Calculations on the reaction Si-O + HBr → Si-Br + H-O of one molecule with one Si-O bond in non-crystalline silicon oxycarbide containing 9 atom % C but no H (simulation cell Si42C10O64) (a single typical 1.66 Å bond between the attacked Si (bound to 3 O, 1 C) and the leaving O (bound to 2 Si, bond angle 129°)) with transition-state theory on r2SCAN+rVV10 (remark: not checked against measurements; the glass is a bond-switching model; rough, as the saddle's unstable mode wasn't resolved; the attacked bond doesn't fully break; no tunnelling or back reaction) yield a pre-exponential factor including the ZPE term at 25 °C (log10 of the value in s⁻¹) of 10.6, a log10 rate coefficient (s⁻¹, molecule already at the bond, 400 °C) of -4.7, a lg r at 400 °C (reaction frequency r per bond in s⁻¹, gas uptake equilibrated at 1 bar) of -8.8, a pre-exponential factor including the ZPE term at 400 °C (log10 of the value in s⁻¹) of 11.1, a log10 rate coefficient (s⁻¹, molecule already at the bond, 900 °C) of 2.2 and a lg r at 900 °C (reaction frequency r per bond in s⁻¹, gas uptake equilibrated at 1 bar) of -2.9.